Simulation summary

| formula | system | theory | remark | interatomic force constant along the bond axis, from the Cartesian Hessian [eV/Å²] |
|---|---|---|---|---|
| NH2/H-terminated AlN(10-10) (one NH2 on each surface Al, one H on each surface N) | band of the antisymmetric N-H stretch of hydrogen-bonded NH2 bonded to Al (one mode per cell) at the reacting site after the step N-H* + Hf(NMe2)4 → N-Hf(NMe2)3* + HNMe2, 0.9 nm² cell | r²SCAN+rVV10 | noisy force constants; the product may have lower forms | 40.8 |